First-principles data

Formula	Symmetry	System	Functional	Mean initial-state estimate of the Rh 3d5/2 binding energy [eV]	Range of the initial-state estimates of Rh 3d5/2 over the sites [eV]
BeRh$_{2}$P$_{2}$	P4$_{2}$/nmc, tetragonal	element: Rh	r2SCAN, initial state alone	307.36	0.00